crystal, symmetry, case, functional, remark, local spin population from Voronoi analysis [electrons]
diamond cubic Si, Fd-3m, "Sn on Si's site next to interstitial H, charge 0, spin 1/2, about C3v symmetry, nucleus: Si with 3 Si at 2.34 to 2.35 Å and 1 Sn at 2.55 Å, 2.55 Å from the atom with the most spin, mean of 3 alike", PBEsol on HSE06 geometries, this charge is never the stable one; sensitive to the k-mesh, 0.029